Computed values

| crystal | space group | case | theory | remark | ΔEf [eV] |
|---|---|---|---|---|---|
| rhombohedral Mg2Cd2S3Te | R3m, no. 160 | neutral cadmium vacancy (V_Cd) (site 1 of 2), 32-atom cell, chemical potentials of the pure elements | PET-OMat-S (machine-learned potential) | - | 3.19 |
| monoclinic La3Rh7Au2 | C2/m, no. 12 | neutral gold vacancy (V_Au), 36-atom cell, chemical potentials of the pure elements | PET-MAD-S 1.6 (machine-learned potential) | - | 1.50 |
| triclinic InAl3As3Sb | P1, no. 1 | neutral antimony on the aluminum site (Sb_Al) (next to 2 As and 2 Sb), 32-atom cell, chemical potentials of the pure elements | HSE | doubtful: it includes the strain energy of another functional's geometry | 2.61 |
| Cu14InGa | P4/mmm | neutral Cu vacancy (site 3 of 5), 32-atom cell, from the pure elements | r²SCAN | - | 0.46 |
| trigonal CdZn2S2Te | P3m1, no. 156 | neutral sulfur vacancy (V_S) (next to 1 Cd and 3 Zn), 24-atom cell, chemical potentials of the pure elements | r²SCAN | - | 3.37 |
| trigonal Mg3Y3RhPd2 | P31m, no. 157 | neutral native magnesium interstitial (Mg_i), 27-atom cell, chemical potentials of the pure elements | MACE-MPA-0 (machine-learned potential) | - | 2.50 |
| Ta2VO6 | P-31m | neutral V interstitial, 27-atom cell, from the pure elements | r²SCAN | - | 0.44 |
| tetragonal Cu2BiInSe4 | I-42m, no. 121 | neutral selenium on the bismuth site (Se_Bi), 32-atom cell, chemical potentials of the pure elements | MACE-MPA-0 (machine-learned potential) | - | 1.12 |
| trigonal NbWSe3Te | P3m1, no. 156 | neutral tellurium vacancy (V_Te) (site 2 of 2), 48-atom cell, chemical potentials of the pure elements | rVV10 | - | 1.97 |
| rhombohedral ScZn2SbO6 | R3, no. 146 | neutral native oxygen interstitial (O_i), 40-atom cell, chemical potentials of the pure elements | vdW-DF-cx | doubtful: it includes the strain energy of another functional's geometry | 1.66 |
| monoclinic ordered SnS1.75Te0.25 | Pm, no. 6 | neutral tin on the sulfur site (Sn_S) (site 4 of 7), 24-atom cell, chemical potentials of the pure elements | rev-vdW-DF2 | doubtful: it includes the strain energy of another functional's geometry | 0.98 |
| trigonal Sr2YS3 | P-3m1, no. 164 | neutral yttrium vacancy (V_Y), 24-atom cell, chemical potentials of the pure elements | rev-vdW-DF2 | - | 2.29 |
| cubic Fr2AgSbCl6 | Fm-3m, no. 225 | neutral chlorine vacancy (V_Cl), 30-atom cell, chemical potentials of the pure elements | r²SCAN | - | 2.88 |
| trigonal Ba3Zr2TiO9 | P-3m1, no. 164 | neutral native barium interstitial (Ba_i), 30-atom cell, chemical potentials of the pure elements | GGA-PBEsol | - | 7.28 |
| SrCaBi6 | P4/mmm | neutral Bi-on-Ca antisite, 32-atom cell, from the pure elements | r²SCAN | - | 3.25 |
| Y3Ru3Ga8 | C2/m | neutral Ga-on-Ru antisite (6-fold site), 28-atom cell, from the pure elements | GGA-PBEsol | - | 0.14 |
| hexagonal SnMoTe4 | P-6m2, no. 187 | neutral tin on the tellurium site (Sn_Te) (next to 3 Sn), 24-atom cell, chemical potentials of the pure elements | DFT-LDA | doubtful: it includes the strain energy of another functional's geometry | -0.20 |
| rhombohedral Y5Sc3Sb8 | R-3m, no. 166 | neutral scandium on the yttrium site (Sc_Y) (site 2 of 3), 32-atom cell, chemical potentials of the pure elements | HSE | doubtful: it includes the strain energy of another functional's geometry | 0.49 |
| rhombohedral ordered InP0.875Sb0.125 | R3m, no. 160 | neutral copper in an interstitial position (Cu_i), 48-atom cell, chemical potentials of the pure elements | MACE-MPA-0+D3(BJ) (machine-learned potential) | - | 1.06 |
| rhombohedral BaSrPdAl | R3m, no. 160 | neutral aluminum on the palladium site (Al_Pd), 28-atom cell, chemical potentials of the pure elements | SevenNet-0 (machine-learned potential) | - | 0.97 |
| hexagonal Ba4CaAl5Sn | P-6m2, no. 187 | neutral barium vacancy (V_Ba) (14-fold site), 33-atom cell, chemical potentials of the pure elements | r²SCAN | - | 1.76 |
| Y2TeSe | P4mm | neutral Se vacancy, 32-atom cell, from the pure elements | r²SCAN+SOC | doubtful: it includes the strain energy of another functional's geometry | 4.26 |
| trigonal Sn3GeSSe7 | P3m1, no. 156 | neutral selenium vacancy (V_Se) (site 3 of 7), 48-atom cell, chemical potentials of the pure elements | DFT-LDA | doubtful | 0.57 |
| Mo4S2Se5Te | Pm | neutral Te-on-Mo antisite (next to 2 S, 3 Se and 1 Te), 24-atom cell, from the pure elements | PET-OMat-S+D3(BJ) (machine-learned potential) | - | 4.85 |
| K3ZrNb2O9 | P-3m1 | neutral K vacancy (site 1 of 2), 30-atom cell, from the pure elements | r²SCAN+D3(BJ)+SOC | - | 5.51 |
| Ba2Pd3AgSb4 | P-4m2 | neutral Ag interstitial, 30-atom cell, from the pure elements | GGA-PBEsol | - | 1.41 |
| trigonal BaOsTeO6 | P312, no. 149 | neutral native barium interstitial (Ba_i), 27-atom cell, chemical potentials of the pure elements | GGA-PBEsol | - | -1.93 |
| tetragonal Ba3Fe2O5Te | P4/mmm, no. 123 | neutral native barium interstitial (Ba_i), 33-atom cell, chemical potentials of the pure elements | r²SCAN | not the ground state | 2.89 |
| ZrAgCu | P-6m2 | neutral Zr vacancy, 36-atom cell, from the pure elements | GGA-PBEsol | - | 2.63 |
| Na2ThF6 | P-31m | neutral Na vacancy, 27-atom cell, from the pure elements | DFT-LDA | doubtful: it includes the strain energy of another functional's geometry | 7.27 |
| tetragonal Zr3Pd2In | P4/mmm, no. 123 | neutral palladium on the indium site (Pd_In), 24-atom cell, chemical potentials of the pure elements | MS-PBEl | doubtful: it includes the strain energy of another functional's geometry | 0.09 |
| orthorhombic ordered Ga0.375Al0.625As | Pmm2, no. 25 | neutral gallium on the aluminum site (Ga_Al) (site 2 of 4), 64-atom cell, chemical potentials of the pure elements | vdW-DF2 | doubtful: it includes the strain energy of another functional's geometry | 0.76 |